First-principles data

Q: What does r2SCAN on HSE06 geometries give for the Zr-F pair (Zr_Al–F_O) in alpha-aluminium oxide (R-3c) (charge +1, spin 1/2, about C1 symmetry, nucleus: O with 3 Al at 1.83 to 1.99 Å and 1 Zr at 2.16 Å, 2.16 Å from the atom with the most spin)?
A: The quadrupole coupling eQVzz/h of ¹⁷O is 2.54 MHz and the net spin on the atom (in its Voronoi cell) is 0.054 electrons.

Task: estimate the r2SCAN on HSE06 geometries result for Al on Hf's site next to Si on Hf's site in HfO2 (Pca21) (charge 0, spin 1/2, about C1 symmetry, nucleus: O with 1 Al at 1.89 Å and 2 Hf at 2.07 to 2.20 Å, 2.38 Å from the atom with the most spin) (remark: a lower, rearranged state exists; the electron may be partly the host's own).
Answer: quadrupole coupling eQVzz/h of ¹⁷O -1.45 MHz and net spin on the atom (in its Voronoi cell) 0.191 electrons